According to ωB97M-V//ωB97X-D3(BJ), the reactant complex of the gas-phase ligand exchange Cu(iPr-amd) + BCl3 → CuCl + BCl2N(C(CH3)(NCH(CH3)2))(CH(CH3)2) (singlet; iPr-amd: N,N'-diisopropylacetamidinate) (remark: not checked against measurements) has an enthalpy relative to the separated reactants at 298 K of -90.7 kJ/mol.
At the r2SCAN-D4//ωB97X-D3(BJ) level, the exit-channel complex of the gas-phase silylation Ta(N(CH$_{3}$)$_{2}$)5 + Si$_{2}$H$_{6}$ ⟶ Ta(N(CH$_{3}$)$_{2}$)4(SiH$_{3}$) + SiH$_{3}$N(CH$_{3}$)$_{2}$ (singlet state) (remark: not checked against measurements) shows an enthalpy relative to the separated reactants at 298 K of 10.7 kJ/mol.
At the PBE0-D3(BJ)//ωB97X-D3(BJ) level, the pre-reactive complex for gas-phase ligand exchange between Ta(CH$_{3}$)$_{3}$Cl$_{2}$ and Ga(CH$_{3}$)$_{3}$ to form Ta(CH$_{3}$)$_{4}$Cl and Ga(CH$_{3}$)$_{2}$Cl (singlet state) (remark: not checked against measurements) shows an enthalpy relative to the separated reactants at 298 K of 17.0 kJ/mol.
At the r2SCAN-D4//ωB97X-D3(BJ) level, the reactant complex of the gas-phase ligand exchange Co(acac)2 + SiH2I2 → Co(acac)I + SiH2IOC(CH3)(CHC(CH3)(O)) (quartet; acac: acetylacetonate) (remark: not checked against measurements) shows an enthalpy relative to the separated reactants at 298 K of -22.6 kJ/mol.
According to PBE0-D3(BJ)//ωB97X-D3(BJ), the product complex of the gas-phase abstraction SiH(N(CH3)2)3 + F → SiH(N(CH2)(CH3))(N(CH3)2)2 + HF (total electron spin 1/2) (remark: not checked against measurements) has an enthalpy relative to the separated reactants at 298 K of -222.0 kJ/mol.
According to PW6B95-D3(BJ)//ωB97X-D3(BJ), an intermediate of the gas-phase ligand exchange Al(C2H5)2(CH3) + Al(CH3)3 → Al(C2H5)(CH3)2 + Al(C2H5)(CH3)2 (in the singlet state, with the new bonds and those yet to be cleaved) (remark: not checked against measurements) has an enthalpy relative to the separated reactants at 298 K of -95.2 kJ/mol.
At the r2SCAN-D4//ωB97X-D3(BJ) level, the product complex of the gas-phase ligand exchange Sc(N(CH3)2)3 + Si2H6 → ScH(N(CH3)2)2 + CH3N(CH3)SiH2SiH3 (singlet state) (remark: not checked against measurements) shows an enthalpy relative to the separated reactants at 298 K of -53.1 kJ/mol.
According to PW6B95-D3(BJ)//ωB97X-D3(BJ), the reactant complex of the gas-phase ligand exchange Sn(N(CH3)2)4 + SiH2Cl2 → Sn(N(CH3)2)3Cl + SiH2ClN(CH3)2 (singlet state) (remark: not checked against measurements) has an enthalpy relative to the separated reactants at 298 K of -40.9 kJ/mol.
At the ωB97M-V//ωB97X-D3(BJ) level, the pre-reaction complex of the gas-phase protolysis RhCl3 + CH3CH2OH → Rh(CH3CH2O)Cl2 + HCl (spin multiplicity 1) (remark: not checked against measurements; a ground state's spin is unsure) shows an enthalpy relative to the separated reactants at 298 K of -114.6 kJ/mol.
According to r2SCAN-D4//ωB97X-D3(BJ), the product complex for the gas-phase protonolysis reaction SiF$_{4}$ + CH$_{3}$C(O)OH → SiF$_{3}$OC(CH$_{3}$)(O) + HF (singlet state) (remark: not checked against measurements) has an enthalpy relative to the separated reactants at 298 K of 19.8 kJ/mol.
According to ωB97M-V//ωB97X-D3(BJ), the reactant-side complex (gas-phase protolysis, Ta(CH$_{3}$O)$_{4}$(NH$_{2}$) + NH$_{3}$ → Ta(CH$_{3}$O)$_{3}$(NH$_{2}$)$_{2}$ + CH$_{3}$OH) (singlet state) (remark: not checked against measurements) has an enthalpy relative to the separated reactants at 298 K of -52.6 kJ/mol.
At the PBE0-D3(BJ)//ωB97X-D3(BJ) level, the product complex of the gas-phase silylation MoOCl3 + SiH2Cl2 → MoO(SiHCl2)Cl2 + HCl (doublet) (remark: not checked against measurements) shows an enthalpy relative to the separated reactants at 298 K of 32.8 kJ/mol.
According to ωB97M-V//ωB97X-D3(BJ) (ωB97X-V for some structures), an intermediate of the gas-phase ligand exchange Mo(N(CH3)2)4 + AlH3 → MoH(N(CH3)2)3 + AlH2(N(CH3)2) (in the singlet state, with the new bonds and those yet to be cleaved) (remark: not checked against measurements) has an enthalpy relative to the separated reactants at 298 K of -173.8 kJ/mol.
At the r2SCAN-D4//ωB97X-D3(BJ) level, the PtF$_{6}$···(CH$_{3}$)$_{3}$CNH$_{2}$ reactant complex on the gas-phase protonolysis pathway to Pt((CH$_{3}$)$_{3}$CNH)F$_{5}$ + HF (on the triplet surface) (remark: not checked against measurements; strong spin-orbit coupling is left out) shows an enthalpy relative to the separated reactants at 298 K of -189.5 kJ/mol.
At the r2SCAN-D4//ωB97X-D3(BJ) level, the reactant complex of the gas-phase ligand exchange SiH(CH3)2(N(CH3)2) + Al(CH3)3 → Si(CH3)3(N(CH3)2) + AlH(CH3)2 (singlet) (remark: not checked against measurements) shows an enthalpy relative to the separated reactants at 298 K of -97.6 kJ/mol.
According to PBE0-D3(BJ)//ωB97X-D3(BJ), an intermediate of the gas-phase protolysis Sc(Me-amd)Cp2 + HCl → ScCp2Cl + HMe-amd (singlet, whose only reacting bonds are the old Sc-N and the new H-N; HMe-amd: N,N'-dimethylacetamidine, Me-amd: N,N'-dimethylacetamidinate) (remark: not checked against measurements) has an enthalpy relative to the separated reactants at 298 K of -39.8 kJ/mol.
According to PW6B95-D3(BJ)//ωB97X-D3(BJ), the ZrCl$_{4}$···(CH$_{3}$)$_{3}$CNH$_{2}$ reactant complex on the gas-phase protonolysis pathway to Zr((CH$_{3}$)$_{3}$CNH)Cl$_{3}$ + HCl (singlet state) (remark: not checked against measurements) has an enthalpy relative to the separated reactants at 298 K of -93.4 kJ/mol.
At the PBE0-D3(BJ)//ωB97X-D3(BJ) level, an intermediate of the gas-phase ligand exchange YCl3 + SiH2Cl2 → YHCl2 + SiHCl3 (singlet, with both the old and the new bonds) (remark: not checked against measurements) shows an enthalpy relative to the separated reactants at 298 K of 31.3 kJ/mol.
At the ωB97M-V//ωB97X-D3(BJ) level, a gas-phase oxidative-addition intermediate (reactants RuH$_{2}$(PF$_{3}$)$_{3}$ + SiH$_{2}$Cl$_{2}$, product RuH$_{3}$(SiHCl$_{2}$)(PF$_{3}$)$_{3}$) (in the singlet state, with the new bonds and those yet to be cleaved) (remark: not checked against measurements) shows an enthalpy relative to the separated reactants at 298 K of -136.6 kJ/mol.
According to ωB97M-V//ωB97X-D3(BJ), the reactant-side complex (gas-phase oxidative addition, Ru(PF$_{3}$)$_{4}$ + HCl → RuHCl(PF$_{3}$)$_{4}$) (singlet state) (remark: not checked against measurements) has an enthalpy relative to the separated reactants at 298 K of -50.9 kJ/mol.
According to r2SCAN-D4//ωB97X-D3(BJ), the product complex of the gas-phase ligand exchange Ti(CH3)2Cp2 + AlCl3 → Ti(CH3)Cp2Cl + Al(CH3)Cl2 (singlet state) (remark: not checked against measurements) has an enthalpy relative to the separated reactants at 298 K of -138.2 kJ/mol.
According to PBE0-D3(BJ)//ωB97X-D3(BJ), the SiH$_{2}$Cl$_{2}$···GeH$_{2}$ reactant complex on the gas-phase insertion pathway to GeH$_{3}$SiHCl$_{2}$ (singlet state) (remark: not checked against measurements) has an enthalpy relative to the separated reactants at 298 K of -42.0 kJ/mol.
According to ωB97M-V//ωB97X-D3(BJ), the gas-phase product complex Sb(N(CH$_{3}$)$_{2}$)2Cl·HN(CH$_{3}$)$_{2}$ from the protonolysis Sb(N(CH$_{3}$)$_{2}$)3 + HCl (singlet state) (remark: not checked against measurements) has an enthalpy relative to the separated reactants at 298 K of -114.2 kJ/mol.
At the r2SCAN-D4//ωB97X-D3(BJ) level, the product complex of the gas-phase ligand exchange Al(CH3CH(CH3)O)(CH3)2 + SiCl(CH3)3 → Al(CH3)2Cl + Si(CH3)3(OCH(CH3)2) (singlet state) (remark: not checked against measurements) shows an enthalpy relative to the separated reactants at 298 K of -112.2 kJ/mol.